Computed values

decomposition of *HCOOH to *HCO and *OH on CO-modified Ir(111) (CO coverage 7.8 nm⁻²), simulation cell of 1.03 nm² in the surface plane; r²SCAN+rVV10//rev-vdW-DF2 (remark: the same calculation in rev-vdW-DF2 missed its lab check on clean surfaces' barriers; the layer rearranges into a higher form than its reference, and a lower one may exist); activation energy (Ea) relative to the adsorbed reactant state 0.58 eV; activation energy of the reverse reaction from the separately adsorbed products 0.21 eV; difference in gas-referenced transition-state energy between the covered and clean surfaces (covered − clean) 0.43 eV
SiH3SiH2* on CO-precovered Ni-terminated δ-Ni2Si(100) (cell axes ordered b < a < c, 5.7 CO per nm²), simulation cell of 1.05 nm² in the surface plane; rev-vdW-DF2 (remark: this method missed its lab check on clean surfaces; the layer rearranges into a higher form than its reference, and a lower one may exist); E_f (vs. SiH4(g), H2(g)) -1.46 eV
hydroxylated wurtzite ZnO(0001) (5.6 bridging OH/nm²), C atom (in C4H12GaN2; bonded to 3 H and N; C-N 1.44 Å; one of 2 alike) of the adsorbed product of the step O-H* + Ga(NMe2)3 → O-Ga(NMe2)2* + HNMe2, adsorbed at an areal density of 0.92/nm²; r²SCAN ΔSCF on r²SCAN+rVV10 geometries (remark: its lab check passed, but had no case like this; the slab has an unscreened polarization field; the slab's own field lowers the top's lines by roughly 0.2 eV against the substrate's; the product may have lower forms); C 1s BE (vs. E_vac of the adsorbate-free surface, one-point calibration to experiment) 288.48 eV
HfO2 on Si(001), O atom (bonded to 3 Hf at 2.06 to 2.14 Å; 1.9 Å from the defect's centre; 6.9 Å into the amorphous HfO2 from the interface) at an O vacancy (charge +2; 6.6 Å into the amorphous HfO2 from the interface) in a stack; r²SCAN ΔSCF on HSE06 geometries (remark: atoms' shifts narrowly missed their lab check; one small model of the interface; not converged with the cell's size); O 1s core-level shift relative to the same atom in the defect-free structure 0.77 eV
MoS2, recoiling Mo atom, 2H polytype, bonded to 6 S, 150-atom cell at 0 K, at r2SCAN+rVV10's lattice, kicked about 3° off [-1010], 38° from pointing at a bonded neighbour, on a line that passes 1.5 Å from the S atom 1.9 Å ahead, one trajectory after a recoil of 42.8 eV; r²SCAN molecular dynamics; elapsed time t at peak PE 74.4 fs; distance of the primary knock-on atom (PKA) from its initial position when the potential energy is highest 2.95 Å; minimum Mo–Mo pair separation r_min attained in the simulation box 1.90 Å; closest approach between any molybdenum atom and any sulfur atom in the cell 1.80 Å; minimum S–S pair separation r_min attained in the simulation box 1.78 Å
the intermediate in the aqueous cleavage of the Si-N bond of Si(OH)3-NH2 (a cluster model of silicon nitride) by HF, 4 further explicit waters, etchant at 1 mol/L, associative path; at this point: adduct; ωB97M-V/SMD//B3LYP-D4; WBI of the Si–N bond to the leaving group 0.44; net atomic charge of the silicon centre from intrinsic atomic orbitals 1.91 e; charge of the departing N atom in the intrinsic atomic orbital basis -0.77 e; new-bond Si–F Wiberg index 0.51
otherwise clean GaN(10-10) surface, reaction NH3(g) + CH3* → NH2* + CH4(g) (exchange with a surface group; the molecule's H atom bonds to the surface group's C atom, and the rest of the molecule stays on the surface) at a surface B atom next to N, H bonded to a neighbouring N, A = 1.32 nm² per cell; HSE06-D3(BJ)//r²SCAN+rVV10 (remark: not checked against measurements); forward reaction barrier from the adsorbed state 2.01 eV; apparent activation energy (TS relative to the separated reactants) 0.35 eV; reverse barrier height with respect to the products in their adsorbed state 1.29 eV
interstitial H near the interface of orthorhombic Hf0.5Zr0.5O2(100) on amorphous Al2O3, 3.5 Å into the amorphous Al2O3 from interface 1, bonded to 1 O at charge +1, bonded to 2 Al at charge -1; HSE06 hybrid DFT (remark: one site in one model; a metastable level; this method missed its lab check; includes rebonding); vertical transition level εv(0 → -1) above the orthorhombic Hf0.5Zr0.5O2 valence band maximum 5.22 eV; relaxation energy after the vertical transition from charge 0 to -1 2.72 eV; vertical transition level εv(-1 → 0) above the orthorhombic Hf0.5Zr0.5O2 valence band maximum 0.52 eV; relaxation energy after the vertical transition from charge -1 to 0 1.98 eV; mass-weighted atomic displacement on charge capture or emission, ΔQ (0/-1) 4.2 amu^½ Å
thermal ALD of Ni on Ni(111) from Ni(iPr-dad)2, then O2, then H2, doses: 10 Pa for 2 s then 100 Pa for 10 s then 100 Pa for 10 s, with 5 s purges, iPr-dad: 1,4-diisopropyl-1,4-diazabutadiene; a mean-field microkinetic model on optB88-vdW//rev-vdW-DF2 (worse than guessing on published processes) (remark: this model missed its lab check; the model has no sink for the precursor's carbon, so any that stays limits growth; self-limited growth); net Ni GPC at 300 °C 1.2 atoms/nm²; net Ni GPC at 400 °C 1.2 atoms/nm²
(111) face of copper, initially clean, with 9.1 Cl per nm² added, one impact of a neutral 25 eV Ar atom, θ = 0°, aim point 0.1 Å from the topmost Cu atom, impact parameters 1.83 Å to Cl at 1.6 Å above the top and 1.97 Å to Cl at 1.6 Å above the top, T = 0 K, depth positive below the host's topmost atom and negative above; r²SCAN molecular dynamics (remark: one trajectory, not a mean); instantaneous projectile kinetic energy (t = 1.2 fs) 25.02 eV; instantaneous projectile kinetic energy (t = 7.1 fs) 24.85 eV; instantaneous projectile kinetic energy (t = 13.1 fs) 23.80 eV; instantaneous projectile kinetic energy (t = 19.3 fs) 19.85 eV; instantaneous projectile kinetic energy (t = 26.5 fs) 12.70 eV; instantaneous projectile kinetic energy (t = 38.6 fs) 1.65 eV
Si–O bond cleavage in SiF3-OSi(OH)3 (a cluster model of SiO2) by OH⁻ in aqueous solution, explicit solvation by 6 further H2O, 1 mol dm⁻³ etchant, by an associative mechanism; r²SCAN-D4/SMD//B3LYP-D4 (remark: this method missed its lab check); Δ‡G at 25 °C (greatest increase from the reactants or any preceding local minimum) 49.2 kJ mol⁻¹; log10 of the Eyring rate constant per bond (s⁻¹) at 25 °C and 1 M etchant 4.2
alpha-Al2O3 [R-3c], La on Al's site next to Zr on Al's site, charge -1, spin 1, about C1 symmetry, nucleus: Al with 6 O at 1.83 to 2.03 Å, 3.53 Å from the atom with the most spin; r²SCAN on HSE06 geometries (remark: the isotropic part lacks core polarization); ²⁷Al isotropic hyperfine coupling constant 11.3 MHz; ²⁷Al anisotropic hyperfine constant b (A∥ = a + 2b) 0.64 MHz
cubic InP [F-43m], Cd_In–Cd_In complex, charge -1, spin 1/2, about C2v symmetry, nucleus: P with 2 In at 2.52 Å and 2 Cd at 2.60 Å, with the most spin; r²SCAN on HSE06 geometries (remark: probably depends on the cell's size); ∫(ρ↑ − ρ↓) dV over the atom's Voronoi cell 0.242 electrons
clean MgO(100) after replacing O with 2 F at 2.8 nm⁻², recoil ejection of MgF from the surface, kick along the outward normal to the group MgF as a whole with ligands that it shared with its neighbours, which has 3 Mg-F and 1 F-Mg bonds to the surface and whose Mg is outermost, 1.41 nm² cell at 0 K, one trajectory after a recoil of 15.66 eV; r²SCAN molecular dynamics; rise in potential energy 6.51 fs into the simulation 0.88 eV; rise in potential energy 13.23 fs into the simulation 2.65 eV; rise in potential energy 20.01 fs into the simulation 4.31 eV; rise in potential energy 26.69 fs into the simulation 5.41 eV; rise in potential energy 35.38 fs into the simulation 6.25 eV; rise in potential energy 44.93 fs into the simulation 6.73 eV
interstitial H near SiO2-covered polar faces of Al0.25Ga0.75N, 3.4 Å into the Al0.25Ga0.75N from interface 1, the metal face, (0001), of Al0.25Ga0.75N against SiO2, bonded to 1 N at charge +1, bonded to 2 Al + 1 Ga at charge -1, Fermi level at the VBM of Al0.25Ga0.75N, against H2 molecules; HISS (remark: one site in one model; its depth differs with its charge; not checked against measurements); defect formation energy E_f for q = +1 -1.24 eV; defect formation energy E_f for q = -1 5.25 eV
single Hf atom on free-standing monolayer 1H-WSe2 with one Se of the top layer substituted by O, adsorbed from above; r²SCAN+rVV10; Bader charge on the Hf atom 1.54 e; m_Hirshfeld(Hf) 0.57 μ_B; net spin moment 2 μ_B; r_min(Hf–O) 1.90 Å; r_min(Hf–Se) 2.63 Å; r_min(Hf–W) 2.65 Å
HSi[N(CH3)2]3 adsorbed on the bare (110) surface of Ta, non-dissociative adsorption, θ = 0.81 nm⁻²; r²SCAN+rVV10 (remark: partly dissociated, with a bond stretched by over 18%; at best metastable, as a reacted form is lower in r2SCAN+rVV10); net Bader charge of the adsorbate -1.09 e; ΔΦ_ads -1.27 eV
F diffusion into the Ru(0001) surface, the most weakly bound atom of an adsorbed layer of 5.2 F atoms/nm² (3 per cell), with the others left on the surface, from its most stable site on the surface to that 2.15 to 4.3 Å deep; r²SCAN+rVV10 on rescaled rev-vdW-DF2 geometries (remark: not checked against measurements; the saddle leads to a state with a displaced host atom; the saddle leads to a state with another adatom moved); energy barrier for the entire pathway, neglecting zero-point vibrational energy 7.92 eV
crystalline AlAs (F-43m) containing 6.25 C_Al impurities per hundred Al sites (1.4×10²¹ cm⁻³), neutral dopants in a periodic supercell, undoped r2SCAN lattice parameters, without SOC; r2SCAN meta-GGA (remark: not checked against measurements; one dopant per cell can't show mixed charge states); number of itinerant carriers in the host bands per dopant 0.00
Rh [Fm-3m], random distribution of Pd on the Rh sublattice, c = 25.0/100 per lattice site, no phonons, direction-averaged; PBEsol + Kubo-Greenwood; residual resistivity ρ0 13.0 uOhm cm; residual electrical resistivity normalized by defect concentration 0.52 μΩ cm per % of sites
oxidation of the Si-C linkage of Si(OH)2F-CH2SiH3 (a SiC or SiCO cluster model) by H2O2 and F⁻ anion in aqueous solution, +3 explicit H2O, [preassociated etchant] = 1 M, stepwise oxidation; ωB97M-V/C-PCM//B3LYP-D4 (remark: this method missed its lab check); relative Gibbs energy of the pre-reactive complex (25 °C, separated reactants as zero) 4.3 kJ mol⁻¹; free energy of TS1 (Si–O formation with H transfer) relative to the isolated reactants at 25 °C 41.4 kJ mol⁻¹; relative Gibbs energy of the intermediate adduct (25 °C, separated reactants taken as zero) 34.1 kJ mol⁻¹; relative Gibbs energy of the post-reaction complex (25 °C, separated reactants as zero) -302.6 kJ mol⁻¹
a shorted capacitor of wurtzite Ga0.67Sc0.33N (0001) between Re(0001) electrodes, 8 cation planes thick, ordered alloy with zigzag chains of the rarer cation, hcp Re strained to fit the film, single domain, at the interface that the polarization points toward; r²SCAN+rVV10 (remark: not checked against measurements; an interface reacted); film–electrode spacing, measured from the outermost cations to the first electrode plane 2.45 Å; buckling of the first electrode layer 0.20 Å; Bader charge summed over the near half of the electrode, per interface area -1.73 e/nm²; mean N Bader charge (outermost N sites of the film) -1.64 e; maximum height of the film's N atoms above its outermost cation plane -0.61 Å
short-circuited Ir(111)/Hf0.5Zr0.5O2(111)/Ir(111) capacitor with the film in the ferroelectric Pca2_1 phase, 6 cation planes thick, ordered alloy, fcc Ir strained to fit the film, abrupt single-domain model, polarization counted from cubic fluorite, with 1/2 N added for each outermost cation at its top interface; r²SCAN+rVV10 (remark: not checked against measurements); shift in the average of the top and bottom electron barriers on switching the polarization from down to up -0.35 eV; energy difference between polarization states (up minus down) -0.15 J/m^2; top-electrode voltage at which both polarization states are equally stable (to first order) 0.25 V
wurtzite-type AlN with gallium substituted on 4.17% and gadolinium on 4.17% of the cation sites, 0 GPa, Al44Ga2Gd2N48 quasirandom supercell, single configuration; DFT (PBEsol) (remark: the same calculation in r2SCAN+rVV10 missed its lab check); basal-plane high-frequency permittivity ε∞,11, 3 ∥ c 4.79; εzz^∞ (z ∥ c) 4.98